{"formula": "Al3Ti (titanium trialuminide)", "sg": "I4/mmm", "case": "unsupported nanowire of diameter 1.02 nm with its axis along [100], made, Al3Ti-type (D022), 20 atoms per axial period, composition Al15Ti5", "xc": "RPBE on rescaled r2SCAN geometries", "remark": "this method missed its lab check on elements' work functions", "work function [eV]": 3.91}
{"formula": "clean Rh(111) surface after uptake of 5.4 Cl atoms/nm²", "case": "periodic surface cell, 0.75 nm² in area", "xc": "rev-vdW-DF2//r2SCAN+rVV10", "remark": "r2SCAN+rVV10 missed its lab check on level shifts; r2SCAN+rVV10's magnetism here may be an artefact", "work function [eV]": 5.23, "change in work function from the unmodified surface [eV]": -0.22}
{"formula": "initially bare NiSi(010) surface (Pnma, shortest axis b) at an adsorbed Br coverage of 14.2 nm⁻²", "case": "periodic surface cell, 1.13 nm² in area", "xc": "r2SCAN+rVV10", "remark": "a rebuilt layer, which a real surface needn't reach; the starting surface has a lower form", "work function [eV]": 4.65, "change in work function from the unmodified surface [eV]": -0.13}
{"formula": "clean Ru(0001) surface after uptake of 5.3 I atoms/nm²", "case": "periodic surface cell, 0.76 nm² in area", "xc": "RPBE//r2SCAN+rVV10", "remark": "r2SCAN+rVV10 missed its lab check on level shifts", "work function [eV]": 3.92, "change in work function from the unmodified surface [eV]": -0.87}